{"compound": "GaN channel with an a-B0.8Hf0.2O1.6 dielectric", "method": "DFT (r2SCAN)", "remark": "a learned potential made the glass", "gate insulator density ρ_ins [g/cm3]": 3.179, "electronic contribution to the insulator's dielectric constant": 2.366}
{"compound": "GaN channel with an a-Ti0.6Ba0.4O1.6 dielectric", "method": "DFT (r2SCAN)", "remark": "a learned potential made the glass", "gate insulator density ρ_ins [g/cm3]": 4.185, "electronic contribution to the insulator's dielectric constant": 3.694}
{"compound": "GaN channel with an a-Si0.8Al0.2N1.27 dielectric", "method": "DFT (r2SCAN)", "remark": "a learned potential made the glass", "gate insulator density ρ_ins [g/cm3]": 2.763, "electronic contribution to the insulator's dielectric constant": 3.829}
{"compound": "GaN channel with an a-Ta0.9Ca0.1O2.35 dielectric", "method": "DFT (r2SCAN)", "remark": "a learned potential made the glass", "gate insulator density ρ_ins [g/cm3]": 6.526, "electronic contribution to the insulator's dielectric constant": 3.741}
{"compound": "Si channel with an a-Hf0.8Mg0.2O1.1N0.47 dielectric", "method": "DFT (r2SCAN)", "remark": "a learned potential made the glass; this method failed its lab check", "gate insulator density ρ_ins [g/cm3]": 8.526, "electronic contribution to the insulator's dielectric constant": 4.753}
{"compound": "amorphous Dy2Si2O7 on SiGe3", "method": "DFT (r2SCAN)", "remark": "a learned potential made the glass; this method failed its lab check", "gate insulator density ρ_ins [g/cm3]": 5.435, "electronic contribution to the insulator's dielectric constant": 2.987}
{"compound": "amorphous Ga0.8Si0.2O1.37N0.15 on GaN", "method": "DFT (r2SCAN)", "remark": "a learned potential made the glass", "gate insulator density ρ_ins [g/cm3]": 4.285, "electronic contribution to the insulator's dielectric constant": 3.164}
{"compound": "SiGe3 channel with an a-Si0.9Mg0.1O1.9 dielectric", "method": "DFT (r2SCAN)", "remark": "a learned potential made the glass; this method failed its lab check", "gate insulator density ρ_ins [g/cm3]": 2.335, "electronic contribution to the insulator's dielectric constant": 2.215}
{"compound": "GaN channel with an a-Ti0.6Be0.4O1.6 dielectric", "method": "DFT (r2SCAN)", "remark": "a learned potential made the glass", "gate insulator density ρ_ins [g/cm3]": 3.174, "electronic contribution to the insulator's dielectric constant": 4.152}
{"compound": "4H-SiC channel with an a-B0.6Si0.4O1.46N0.16 dielectric", "method": "DFT (r2SCAN)", "remark": "a learned potential made the glass", "gate insulator density ρ_ins [g/cm3]": 1.943, "electronic contribution to the insulator's dielectric constant": 2.163}
{"compound": "Ga2AsSb channel with an a-Hf0.5Ti0.5O1.71N0.19 dielectric", "method": "DFT (r2SCAN)", "remark": "a learned potential made the glass; this method failed its lab check", "gate insulator density ρ_ins [g/cm3]": 6.417, "electronic contribution to the insulator's dielectric constant": 4.848}
{"compound": "GaN channel with an a-Be2La2O5 dielectric", "method": "DFT (r2SCAN)", "remark": "a learned potential made the glass", "gate insulator density ρ_ins [g/cm3]": 5.302, "electronic contribution to the insulator's dielectric constant": 3.806}